formula & space group & system & functional & Bader charge of Hf (ground state) [e] & change in the Bader charge of Hf (from the perfect crystal) [e] \\
\hline
monoclinic HfO2 & P21/c & interstitial Hf, charge +2, atom: Hf with 7 O at 2.11 to 2.47 Å and 2 Hf at 2.55 to 2.78 Å, part of the defect & r2SCAN & 1.95 & -0.70 \\